Calculated properties

According to DFT (r2SCAN), iron at the nickel position in CdNi4Yb (space group F-43m) (1 out of 16) (remark: 4f moments left out) has a spin polarisation near the Fermi level of -42.63 % and a largest spin moment on one atom of 3.002 μB. At the r2SCAN+rVV10 level, a freestanding sheet of NiI3 (space group R-3) (1L) shows a spin polarisation near the Fermi level of 79.61 % and a largest spin moment on one atom of 1.040 μB. At the hybrid DFT (HSE06) level, Cr substituting for Cu in Cu (space group Fm-3m) (1 in 27) (remark: doubtful) shows a spin polarisation near the Fermi level of -11.08 %. At the r2SCAN+rVV10 level, a sheet of NbCo2Te3 (space group P21/m) (1 layer) (remark: doubtful: differences from other cells or methods may come from unequal k-meshes, smearings or other settings) shows a spin polarisation near the Fermi level of -43.11 %. According to WC, an Al4Co3Mn(110) slab (space group P4/mmm) (4.0 Å thick film) (remark: doubtful) has a spin polarisation near the Fermi level of -40.51 %. At the DFT (r2SCAN) level, a ZnPt2Fe(110) slab (space group P4/mmm) (7.8 Å thick film) (remark: doubtful) shows a spin polarisation near the Fermi level of -62.94 %. According to DFT-PBEsol, the neutral lithium interstitial in Os2Ba6N6O (space group R-3) (30 atoms per supercell) has a spin polarisation near the Fermi level of 4.97 % and a largest spin moment on one atom of 0.027 μB. According to DFT (LDA), a Ni5Cr(101) slab (space group P4/mmm) (9.5 Å thick film) (remark: doubtful) has a spin polarisation near the Fermi level of -45.94 %.